Calculated properties

Formula, Space group, Case, Method, Remark, Result
3C-silicon carbide, #216, "vanadium-on-Si substitution, most stable configuration of each charge state", DD-r²SCAN, not checked against measurements, "isotropic principal value of the elastic dipole (positive if it expands the crystal) (charge -1, Fermi level at the valence band top) 9.4 eV"
aluminum arsenide, -, "Sc-on-Al substitution, most stable configuration of each charge state", HSE, not checked against measurements, isotropic principal value of the elastic dipole (positive if it expands the crystal) (charge 0) 5.1 eV
gallium arsenide, -, "Mo-on-Ga substitution, most stable configuration of each charge state", r²SCAN, -, "isotropic principal value of the elastic dipole (positive if it expands the crystal) (charge -1, Fermi level at the valence band top) 1.1 eV"